La2MgIn in Fm-3m by r²SCAN -> volume-specific absorption cross-section σ_abs/V of a small sphere in H₂O (400–700 nm) 16 μm²/μm³, volume-specific absorption cross-section σ_abs/V of a small sphere in H₂O (700–1350 nm) 4.4 μm²/μm³
ScPd4Sn in C2/m by r²SCAN -> volume-specific absorption cross-section σ_abs/V of a small sphere in H₂O (400–700 nm) 16 μm²/μm³, volume-specific absorption cross-section σ_abs/V of a small sphere in H₂O (700–1350 nm) 7.0 μm²/μm³
W3CoB3 in Cmcm by r²SCAN -> volume-specific absorption cross-section σ_abs/V of a small sphere in H₂O (400–700 nm) 12 μm²/μm³, volume-specific absorption cross-section σ_abs/V of a small sphere in H₂O (700–1350 nm) 4.0 μm²/μm³
BaYCo4P4 in P4/mmm by r²SCAN -> volume-specific absorption cross-section σ_abs/V of a small sphere in H₂O (400–700 nm) 21 μm²/μm³, volume-specific absorption cross-section σ_abs/V of a small sphere in H₂O (700–1350 nm) 8.1 μm²/μm³
Ca2Pd2Cu in Immm by r²SCAN -> volume-specific absorption cross-section σ_abs/V of a small sphere in H₂O (400–700 nm) 23 μm²/μm³, volume-specific absorption cross-section σ_abs/V of a small sphere in H₂O (700–1350 nm) 9.0 μm²/μm³
Mg8In3 in C2/m by r²SCAN -> volume-specific absorption cross-section σ_abs/V of a small sphere in H₂O (400–700 nm) 5.4 μm²/μm³, volume-specific absorption cross-section σ_abs/V of a small sphere in H₂O (700–1350 nm) 1.7 μm²/μm³
Y4RuGe8 in Pmm2 by r²SCAN -> volume-specific absorption cross-section σ_abs/V of a small sphere in H₂O (400–700 nm) 16 μm²/μm³, volume-specific absorption cross-section σ_abs/V of a small sphere in H₂O (700–1350 nm) 6.7 μm²/μm³
Nb3AsS3 in P63/m by r²SCAN -> volume-specific absorption cross-section σ_abs/V of a small sphere in H₂O (400–700 nm) 15 μm²/μm³, volume-specific absorption cross-section σ_abs/V of a small sphere in H₂O (700–1350 nm) 6.3 μm²/μm³
Ta2NiGe in P-1 by r²SCAN -> volume-specific absorption cross-section σ_abs/V of a small sphere in H₂O (400–700 nm) 12 μm²/μm³, volume-specific absorption cross-section σ_abs/V of a small sphere in H₂O (700–1350 nm) 4.9 μm²/μm³
MgCr4S8 in F-43m by r²SCAN -> volume-specific absorption cross-section σ_abs/V of a small sphere in H₂O (400–700 nm) 8.6 μm²/μm³, volume-specific absorption cross-section σ_abs/V of a small sphere in H₂O (700–1350 nm) 6.8 μm²/μm³
Ir4Cu2B3 in Amm2 by r²SCAN -> volume-specific absorption cross-section σ_abs/V of a small sphere in H₂O (400–700 nm) 12 μm²/μm³, volume-specific absorption cross-section σ_abs/V of a small sphere in H₂O (700–1350 nm) 6.7 μm²/μm³
Th3CmO8 in R-3m by r²SCAN -> volume-specific absorption cross-section σ_abs/V of a small sphere in H₂O (400–700 nm) 3.5 μm²/μm³, volume-specific absorption cross-section σ_abs/V of a small sphere in H₂O (700–1350 nm) 2.1 μm²/μm³